Simulation summary

Formula, Symmetry, Method, Remark, Highest zone-center phonon [cm⁻¹]
CoAu2Zn5, "I4/mmm, tetragonal", PET-OMat-S (machine-learned potential), without LO-TO splitting, 196